According to PBEsol, Al3 Ga2 Zr1 (P-4m2, tetragonal) has an electronic density of states near the Fermi level (within about 0.4 eV) of 0.414 states/eV per atom and a maximum zone-centre phonon frequency ω_max of the modelled cell of 333.4 cm^-1.
According to BEEF-vdW, Hf2Zr2O (P4/mmm) has an average volume per atom of 18.7 Å³/atom.